DFT results

compound; system; method; remark; result
gas-phase dissociative ionization e⁻ + Ta(O)Me2 → TaMe2 + O⁺ + 2 e⁻; -; PBE0-D3(BJ)//ωB97X-D3(BJ); not checked against measurements; thermodynamic threshold (T = 0 K) 22.03 eV
amorphous mixed oxide of indium, gallium and zinc in the atomic proportions 1:3:6; O atom (bonded to 4 Zn at 1.94 to 2.05 Å), defect-free, quenched sample 3; LAK on r2SCAN geometries; "such values missed their lab check; a learned potential made the glass"; ¹⁷O quadrupolar coupling constant C_Q -2.64 MHz